Crystal  Symmetry  System  Functional  Remark  Result
Na2ZnGeO4  Pc  -  r²SCAN  -  largest longitudinal e 0.95 C/m²; largest longitudinal d 16.9 pC/N; largest shear d 26.0 pC/N; size of hydrostatic d 3.9 pC/N; largest longitudinal g 206 mV m/N; largest thickness coupling k2 12.3 %
orthorhombic SrCaMgSbAs  Cmc21  -  r²SCAN  -  powder d 14.6 pm/V; largest d with pump and harmonic polarised alike 25.4 pm/V; Miller ratio 0.037 pm/V
tetragonal HfNiCuSi2  I-4m2  -  r²SCAN  -  plasma energy 4.4 eV; root mean square Fermi speed 0.64 ×10⁶ m/s; states of both spins at Fermi level 0.24 per eV per atom; electron phonon coupling lambda 0.19; transport electron phonon coupling 0.21; phonon energy below which half of the transport coupling lies 18 meV
cubic TiRuTe  F-43m  -  HSE  -  electronic permittivity 15.5; refractive index 3.94; birefringence 0.000; reflectance below the gap 0.354; electronic polarisability 11.2 Å³ per formula unit
gamma-Ge3N4  Fd-3m  electrons  r2SCAN + spin-orbit coupling  -  highest power factor over relaxation time (300 K) 8.9 ×10¹⁰ W/(m K² s); highest power factor over relaxation time (600 K) 27 ×10¹⁰ W/(m K² s); highest power factor over relaxation time (900 K) 51 ×10¹⁰ W/(m K² s)
filled skutterudite ThOs4As12  -  -  HSE06 + spin-orbit coupling  -  undoped carriers of each sign (600 K) 1.6e+17 per cm³; undoped carriers of each sign (900 K) 2.6e+18 per cm³
C8H4N2O2  P21/c  -  r2SCAN+rVV10  without LO-TO splitting  highest zone-center phonon 3220 cm⁻¹
Ag3Ge5P6  I-43m  -  r²SCAN  -  mean phonon frequency (Ag) 87 cm-1; mean phonon frequency (Ge) 178 cm-1; mean phonon frequency (P) 300 cm-1
cubic Ba2BiIrO6  Fm-3m  -  r²SCAN  has imaginary modes  most imaginary phonon frequency -525 cm-1
hexagonal YMgIn  P-62m  -  r²SCAN  -  highest mode slope 7.4 cm-1/GPa; highest mode Gruneisen parameter 1.55; least Gruneisen parameter of modes from 50 cm-1 1.1; bulk modulus 58 GPa
orthorhombic Ba2AlSbSe5  Cmc21  at T = 300 K  r2SCAN+rVV10  -  median free path (heat carriers) 7.3 nm; median speed (heat carriers) 1.6 km/s; median lifetime (heat carriers) 4.7 ps
cubic MoFeGe  F-43m  -  r²SCAN  may be too low, without LO-TO splitting  highest phonon frequency 393 cm-1